Computed values

formula, case, functional, remark, net s spin on the atom (in its PAW sphere) [electrons], net p spin on the atom (in its PAW sphere) [electrons], net d spin on the atom (in its PAW sphere) [electrons]
a-InGaZnO₄, "In atom (neighbours O at 2.08, 2.10, 2.16, 2.20 and 2.25 Å; nearest metal Ga at 2.92 Å; 5.0 Å from the defect) at an O vacancy (charge +1; the missing O was bonded to 3 In; nearest metals In at 1.9 Å, In at 2.0 Å, In at 2.2 Å, Zn at 3.1 Å and In at 3.2 Å)", HSE06 on r²SCAN geometries, a learned potential made the glass; it may ionize in a larger cell; this form is never the stable one in HSE06, 0.004, 0.002, 0.000